According to r²SCAN, KFeIrP2 (I-4m2) has an EFG Vzz (Ir) of 18.6 ×10²¹ V/m², a ηQ(Ir) of 0.02, an absolute value of the nuclear quadrupole coupling constant of iridium of 366 MHz and a highest pure quadrupole resonance frequency of iridium of 183 MHz. At the r²SCAN level, amorphous Fe73B27 (remark: a learned potential made the glass) shows a Young's modulus of elasticity of 161.815 GPa. At the r²SCAN level, the Mössbauer hyperfine parameters of 193Ir in Sr2IrGa7 (P-4m2) shows an iridium quadrupole splitting Δ of -2.44 mm/s, an EFG Vzz (Ir) of -15.8 ×10²¹ V/m² and a ηQ(Ir) of 0.00. According to r²SCAN, Pd2AuGa8 (C2/m) has an EFG Vzz (Au) of -12.4 ×10²¹ V/m², a ηQ(Au) of 0.25, an absolute value of the nuclear quadrupole coupling constant of gold of 164 MHz and a highest pure quadrupole resonance frequency of gold of 82.8 MHz. At the r²SCAN level, the Mössbauer hyperfine parameters of 197Au in Sr2Pt3Au4 (Fmmm) shows a gold quadrupole splitting Δ of -2.31 mm/s, an EFG Vzz (Au) of -21.7 ×10²¹ V/m² and a ηQ(Au) of 0.13. According to r²SCAN+SOC, Zr6MnSe2 (P-62m) has a MCA constant of -0.22 MJ/m³ and an anisotropy energy E_ani of -0.24 meV per magnetic atom. At the r²SCAN level, YIn(PO4)2 (I-4m2) (remark: signs depend on the cell's orientation) shows a nonlinear optical coefficient d31 of 0.06 pm/V. According to r²SCAN+SOC, BaRhIrCu (R3m) has an orbital moment per Ir atom (M ∥ a) of 0.204 Bohr magnetons. According to r²SCAN, Sr4SnP (P4/mmm) has a ηQ(Sr) of 0.65, an EFG Vzz (Sn) of 0.34 ×10²¹ V/m² and a ηQ(Sn) of 0.15. At the r²SCAN+SOC level, Mg3CrHf2N6 (C2/m) shows a mL(Cr) with the spin axis along [−0.10 0 1] of -0.027 Bohr magnetons. At the r²SCAN level, Mg2TiIr5Si2 (P4/mbm) shows a ηQ(Si) of 0.20. At the r²SCAN+SOC level, MnZrS3 (P2_1/m) shows an orbital moment μL of Mn for b-axis magnetisation of 0.006 Bohr magnetons and a mL(Mn) with the spin axis along [−0.58 0 1] of 0.006 Bohr magnetons. At the r²SCAN+SOC level, BiInS2 (C2/c) (remark: The undoped crystal's own electrons and holes change the coefficient by 10 μV/K or more up to 10²¹ per cm³ at 300 K, up to 10²¹ at 600 K and up to 10²¹ at 900 K, and the second set's often at heavier doping and lower temperature too. Those values, of which some even have their sign reversed, hang on the overlap, and on giving electrons and holes the same relaxation time. r2SCAN can close a real gap. HSE06 gives these bands no gap) shows an undoped Seebeck coefficient along the best-conducting direction at 900 K of -4 μV/K. According to r²SCAN+SOC, Sr2FeTaO6 (Fm-3m) has an orbital magnetic moment of iron with spins along [1 1 −1] of 0.014 Bohr magnetons and an orbital magnetic moment of iron with spins along [1 −1 0] of 0.014 Bohr magnetons. At the r²SCAN+rVV10 with HSE06 band edges level, the YH2(111)/Cd2GeAs4(100) interface (remark: this method failed a lab check: a barrier's change between two metals on one substrate) shows a Schottky barrier to the conduction band of 0.14 eV and a Schottky barrier to the valence band of 0.59 eV. At the r²SCAN+U+rVV10 level, Tl2Hg2NiCl8 (C2/m) shows an electron effective mass for density of states calculations of 12 m0, a NC (300 K) of 9.9e+20 cm⁻³, an E(next same-spin CB) − E(lowest CB) of 0.19 eV, an effective mass of holes of 5.1 m0, a mdh* of 7.8 m0 and a NV (300 K) of 5.4e+20 cm⁻³.